DFT results

We ran r2SCAN+rVV10//rev-vdW-DF2 on bond cleavage in adsorbed SiBr2 yielding SiBr* + Br* on the Mo/Si termination of tetragonal MoSi2(110) (remark: not checked against measurements) and found that its reaction energy at infinite separation of the adsorbed species is -0.16 eV.
When the etch step (*N)2SiF2 + HF(g) + H2O(g) → (*N)SiF3 + *NH + H2O(g) (HF breaking the Si-N back bond, with H2O as the proton's relay; once the site has reacted with 1 HF; the site also has a dative bond to *NH2) on (0001) surface of β-Si3N4 with 6.0 NH2 nm⁻² and 6.0 NH nm⁻² (1.50 nm² cell) is calculated with RPBE//r2SCAN+rVV10 (remark: not checked against measurements), the ΔE_rxn (separated reactants → separated products) is 0.36 eV and the ΔE_rxn (separated reactants → adsorbed products, before desorption) is 0.23 eV.
When CH2CN* → CHCN* + H* on Hf/N-terminated HfN(100) is calculated with r2SCAN+rVV10//rev-vdW-DF2 (remark: not checked against measurements), the reaction energy at infinite separation of the adsorbed species is -0.16 eV.
We ran rev-vdW-DF2 on the reaction Al(CH3)3* → Al(CH3)2* + CH3* on Al-terminated RuAl(100) precovered with 3.1 (Cp) per nm² (1.61 nm² cell) (remark: this method puts whole depositions too far uphill; an adsorbed state may be short-lived) and found that its reaction energy at infinite separation of the adsorbed species is 0.14 eV.